DFT results

We ran HSE12s on the (001) facet of orthorhombic Y₃AlSe₂ [Immm] (thickness t = 12.7 Å) and found that its work function is 2.69 eV.
When the (101̄0) facet of rhombohedral Hf₂Te₃ [R3̄] (thickness t = 7.9 Å) is calculated with hybrid DFT (HSE06), the work function is 4.43 eV.